Simulation summary

With ωB97M-V//ωB97X-D3(BJ), we obtain for gaseous InMe2(SH) (name: dimethyl(sulfanyl)indium) (remark: not checked against measurements) an ionization energy without geometry relaxation of 9.24 eV, an adiabatic IE of 8.61 eV, an EA (adiabatic) of 0.60 eV and an anion vertical detachment energy of 1.44 eV.
With harmonic transition-state theory on RPBE//rev-vdW-DF2, we obtain for the surface step Mo(CO)6* + O* → Mo(CO)5* + CO2* on the (321) face of molybdenum (remark: a lower path, on which other bonds change too, may exist) a log10 k_fwd (s⁻¹ per site, unit coverages) at 200 °C of -11.9, a log10 k_fwd (s⁻¹ per site, unit coverages) at 300 °C of -7.6, a log10 k_fwd (s⁻¹ per site, unit coverages) at 400 °C of -4.6 and a log10 kb (s⁻¹ per site, unit coverages) at 300 °C of -4.0.